Simulation summary

formula & symmetry & case & functional & result \\
\hline
wurtzite-derived Mg$_2$PN$_3$ & - & sulfur incorporated on the nitrogen sublattice, at (0.14, 0.2, 0.55) on the 8b Wyckoff position & r2SCAN with HSE06 band edges & (+1/-1) CTL above the VBM 3.38 eV; (+1/-1) CTL below the CBM 1.68 eV \\
Ca$_3$Pt$_4$Si$_4$(1 0 0) slab & Immm, orthorhombic & Ca$_3$Pt$_4$Si$_4$-terminated, with Ca$_3$Pt$_4$Si$_4$ beneath & r2SCAN meta-GGA & directionally averaged tensile surface stress 1.1 N/m \\
SrMgF$_4$(1 1 0) slab & Cmc2$_1$, orthorhombic & F-terminated, with Sr beneath & r2SCAN meta-GGA & occupied surface-state energy relative to the VBM 0.53 eV; directionally averaged tensile surface stress 0.3 N/m \\
stannite-type Cu$_2$HgGeTe$_4$(1 0 1) slab & - & terminated by half a plane of Hg, with Te beneath & r2SCAN+rVV10 & surface energy γ 0.50 J m-2 \\